Simulation summary

Formula  Space group  Case  Functional  Remark  E_surf [J/m^2]
LuIrAl  P-62m  (10-10) surface, 6.0 Å film  PET-OMat-S (machine-learned potential)  -  1.44
orthorhombic Nb8Pd(001) surface  Fmmm, orthorhombic  6.9 Å film  PET-OMAD-S (machine-learned potential)  -  2.42
tetragonal NbAu2Zn3(101) surface  P4/mmm, tetragonal  11.1 Å film  DFT-HSE06  doubtful: it includes the strain energy of another functional's geometry  1.30
triclinic Cs3Te2Se2(110) surface  P-1, triclinic  8.8 Å film  DFT-HSE06  doubtful: it includes the strain energy of another functional's geometry  0.04
orthorhombic CdHg2SeTe2(010) surface  Cmc21, orthorhombic  7.8 Å film  r2SCAN+D4  doubtful: it includes the strain energy of another functional's geometry  0.24
tetragonal Zr2PdH2(100) surface  I4/mmm, tetragonal  7.9 Å film  r2SCAN+D3(BJ)-ATM  -  1.99
HfTi4N4  I4/m  (001) surface, 6.3 Å film  DFT-HSE06  doubtful: it includes the strain energy of another functional's geometry  1.53
tetragonal Ta4N5(100) surface  I4/m, tetragonal  3.4 Å film  DFT-PBEsol  -  2.23